Q: What does r2SCAN+rVV10 give for VIrBa2S6 (space group P-3m1)?
A: The formation enthalpy is -1.45 eV atom⁻¹.

Q: What does r2SCAN+rVV10 give for AgTlSe (space group F-43m)?
A: The formation enthalpy is -0.16 eV atom⁻¹.
When AgTlSe (phase not stated) is measured, the formation enthalpy is -74.3 kJ/mol (298 K, EMF).